Calculated properties

According to r²SCAN, La₂Al₃Ge in Pmm2 has an ε_1 at 633 nm of -0.95 and an imaginary part of the dielectric function at 633 nm of 17.
At the r²SCAN level, Sc₂RuAl₃ in R3̄m shows a L* value of 77, a CIELAB red-green coordinate a* of 3, a CIE 1976 b* coordinate of 2 and a CIELAB chroma C* of 3.
According to r²SCAN, V₅WMo₄ in P4/mmm has a minimum vanadium–molybdenum bond distance d_min of 2.64 Å and a minimum vanadium–tungsten bond distance d_min of 2.66 Å.
According to r2SCAN+rVV10, C₄H₂N₂NiO₅S in P2₁ has a hole effective mass along b of 24 m₀ and a m_h* (∥ a) of 32 m₀.